Within rev-vdW-DF2, AsB8N7 (space group Fmm2, #42) is found to have a formation energy from the elements of -0.8 eV per atom.